We ran PET-OMAD-S (machine-learned potential) on tetragonal KNa<sub>3</sub>Cu<sub>4</sub>Mo<sub>4</sub>N<sub>8</sub> in No. 119 (remark: doubtful: the cell and its end members may not have kept one structure) and found that its mixing enthalpy with respect to P-4m2 KCuMoN<sub>2</sub> and P-4m2 NaCuMoN<sub>2</sub> is 6.587 meV per atom.